{"formula": "ordered SnS0.5Te0.5(010) surface", "sg": "Cm, no. 8", "case": "film thickness 6.4 Å", "xc": "DFT (PBEsol)", "surface energy [J/m2]": 0.42}
{"formula": "palladium diarsenide", "sg": "I4/mmm, no. 139", "case": "2D slab, 2 ML", "xc": "DFT-LDA", "remark": "doubtful", "density of states within about 0.2 eV of the Fermi level [states/eV per atom]": 0.400}
{"formula": "Cu1 Ni1", "sg": "P-6m2, no. 187", "xc": "optB86b-vdW", "net magnetic moment [μB/atom]": 0.00}
{"formula": "O4 Ti1 V1(010) surface", "sg": "Pc, no. 7", "case": "film thickness 4.6 Å", "xc": "DFT (PBEsol)", "density of states within about 0.2 eV of the Fermi level [states/eV per atom]": 0.345, "spin polarisation near the Fermi level [%]": 99.15, "largest spin moment on one atom [μB]": 0.642}
{"formula": "Au1 Cd1 Sn2", "case": "(10-10) slab, approximately 12 Å thick, indexed in the ordered unit cell, with Sb on the outermost Sn sites", "xc": "DFT (PBEsol)", "mean distance to the nearest neighbour [Å]": 2.796, "height between the outermost atoms [Å]": 10.13, "distance from a replaced site to the nearest atom of the rest of the film [Å]": 2.819}
{"formula": "beta-silicon nitride", "sg": "P63/m, no. 176", "case": "neutral N vacancy (site 2 of 2), 28-atom supercell, Si-rich conditions", "xc": "optB86b-vdW", "remark": "doubtful: it includes the strain energy of another functional's geometry", "formation energy [eV]": 3.71}
{"formula": "ordered YSc0.5Ga0.5N2", "sg": "R3m, no. 160", "xc": "PET-OMAD-S (machine-learned potential)", "shear modulus (Hill average) [GPa]": 72.82, "Young's modulus (Hill average) [GPa]": 192.4, "elastic constant C11 [GPa]": 312.1, "elastic constant C12 [GPa]": 136.4, "elastic constant C13 [GPa]": 91.68, "elastic constant C33 [GPa]": 347.9}
{"formula": "magnesium metasilicate", "sg": "C2/m, no. 12", "measured": "MgSiO3 (enstatite, Pbca): band gap = 8.8 eV (300 K, normal-incidence specular reflectance)", "xc": "DFT (PBE)", "calculated widest gap near the Fermi level [eV]": 4.467, "calculated gap between filled and empty levels [eV]": 4.467}
{"formula": "ordered AlAs0.875Sb0.125", "sg": "Pm, no. 6", "case": "neutral Al-on-As antisite defect (site 6 of 7), 32-atom supercell, referenced to the pure elements", "xc": "DFT (PBEsol)", "formation energy [eV]": 3.55}
{"formula": "ordered Hf0.25Zr0.75N", "sg": "I4/mmm, no. 139", "case": "neutral Zr-on-Hf antisite defect, supercell size: 32 atoms", "xc": "DFT (PBE)", "mean outward shift of the defect site's first shell of neighbours [Å]": 0.038, "largest shift of a host atom [Å]": 0.040}
{"formula": "Fe3Ni2", "sg": "Immm", "case": "(001) surface, 20.0 Å film", "xc": "DFT (PBE)", "work function [eV]": 4.44}
{"formula": "zirconium mononitride(10-10) surface", "sg": "P63/mmc, no. 194", "case": "film thickness 5.5 Å", "xc": "DFT (PBEsol)", "mean distance to the nearest neighbour [Å]": 2.189, "distance between the film's outermost nuclei [Å]": 4.047, "shortest distance between two atoms [Å]": 2.169}